Computed values

## uncovered W(110) vs. NH$_{2}$/NH-terminated amorphous Si$_{3}$N$_{4}$ (4.3 and 4.3 per nm² respectively), initial uptake of dichlorobis(cyclopentadienyl)hafnium after the inhibitor aniline (100 Pa; a layer with a one-molecule gap in each cell wherever it stays), 10 Pa precursor partial pressure
transition-state theory on optB88-vdW//r²SCAN+rVV10 (no better than guessing on published processes) results
remark: r2SCAN+rVV10 missed its lab check on sticking probabilities; first steps on ideal surfaces, not a film's selectivity; one patch of a glass that a learned potential made; the limits are for a further step that takes 1 s or no time; the reference surface relaxed to a lower form; the slab has a lower form; this approach missed its lab check on selectivity; uptake on W(110) may be too high
lower limit of log10 of the uptake rate on W(110) over that on Si3N4 (250 °C): 2.5
lower limit of log10 of the uptake rate on W(110) over that on Si3N4 (350 °C): -0.1
upper limit of log10 of the uptake rate on W(110) over that on Si3N4 (250 °C): 5.6
upper limit of log10 of the uptake rate on W(110) over that on Si3N4 (350 °C): 5.6